Computed values

DFT (r2SCAN) run on La3RhO7 [Cmcm] finished: bulk modulus B = 121 GPa